First-principles data

[DFT-HSE06] 3C-silicon carbide (space group F-43m), C_Si–V_Si pair, 3C polytype, charge -1, spin 3/2, about Cs symmetry, nucleus: C with 3 Si at 1.83 Å, 3.38 Å from the atom with the most spin, mean of 2 alike: A(¹³C) principal value (smallest in magnitude) = 31.0 MHz, intermediate-magnitude principal value of the ¹³C hyperfine tensor = 31.1 MHz, ¹³C hyperfine principal value A_zz (largest in magnitude) = 80.4 MHz, core-polarization contribution to the ¹³C isotropic hyperfine coupling constant = -18.9 MHz
[DFT-HSE06] cubic diamond (carbon), Mg_C–Si_C pair, charge +1, spin 1/2, about Cs symmetry, nucleus: C with 3 C at 1.52 to 1.54 Å and 1 Si at 1.82 Å, 3.0 Å from the atom with the most spin, mean of 2 alike (remark: probably depends on the cell's size): A(¹³C) principal value (smallest in magnitude) = -0.22 MHz, intermediate-magnitude principal value of the ¹³C hyperfine tensor = -0.55 MHz, ¹³C hyperfine principal value A_zz (largest in magnitude) = 7.92 MHz, core-polarization contribution to the ¹³C isotropic hyperfine coupling constant = -3.06 MHz